DFT results

A C–C defect pair (C_i–C_i) in 4H-SiC (4H polytype, charge state 0, point group Cs) was studied in PBEsol at r2SCAN's lattice, where its bond length C-C (the shortest at the defect) equals 1.362 Å.